When Fe1 Ge1 Ir1 Mo1 (F-43m) is calculated with PBEsol (remark: not the ground state), the net magnetic moment μ is 0.5 μB per atom.
We ran PBEsol on chromium(II) oxide (P-62m) (remark: not the ground state) and found that its density of states N(E) averaged over approximately EF ± 0.2 eV is 1.033 states/eV per atom, its spin polarization ratio near the Fermi energy is 82.39 % and its largest local spin magnetic moment μ_spin is 2.199 μ_B.
When K4Mg2SnSi (Amm2) is calculated with GW (G0W0@r2SCAN), the computed bandgap is 0.6 eV.
We ran LAK on Na2 Pb1 Se4 Si1 (I-42m) and found that its formation energy per atom is -0.8 eV/atom.
We ran PBEsol on K1 Se4 Ta1 Tl2 (I-42m) and found that its formation energy per atom is -0.7 eV/atom.
When Cu2CdSiSe4 (I-42m) is calculated with PET-MAD-S 1.6+D3(BJ) (machine-learned potential), the atomic volume is 22 Å^3/atom.
When ordered Cd0.2Hg0.8S (I-4) is calculated with HSE06, the atomic volume is 26 Å^3/atom.
When Au1 Ni5 Pt4 (P4/mmm) (spins ferromagnetic) is calculated with HSE06, the density of states N(E) averaged over approximately EF ± 0.4 eV is 0.353 states/eV per atom, the spin polarization ratio near the Fermi energy is -42.67 % and the largest local spin magnetic moment μ_spin is 1.263 μ_B.
We ran PET-MAD-S 1.6 (machine-learned potential) on RbMgNaTe2 (I-4m2) and found that its bulk modulus B is 18 GPa.
We ran HSE06 on Ga4P2AsSb (P3m1) and found that its computed Eg^dir is 0.322 eV.
We ran HSE12s on Fe4 Ni1 Pt4 (I4/mmm) and found that its density of states N(E) averaged over approximately EF ± 0.2 eV is 0.389 states/eV per atom, its spin polarization ratio near the Fermi energy is -57.06 % and its largest local spin magnetic moment μ_spin is 3.610 μ_B.
We ran HSE06 on gallium antimonate (C2/m) (+0.75% shear strain between [010] and [001]) and found that its computed bandgap is 3.2 eV.
When Ca1 O3 Zn2 (Immm) is calculated with SevenNet-l3i5 (machine-learned potential), the bulk modulus B is 119 GPa.
We ran HSE06 on Hf1 Mg2 N4 Zr1 (P2/m) (-1% biaxial strain in the (001) plane) and found that its computed bandgap is 2.0 eV.
When Co1 Ir2 Pd1 Y2 (C2/m) is calculated with MACE-MPA-0 (machine-learned potential) (remark: not the ground state), the atomic volume is 18 Å^3/atom.
We ran HSEsol on C24H18N6 (P-1) and found that its computed bandgap is 0.5 eV.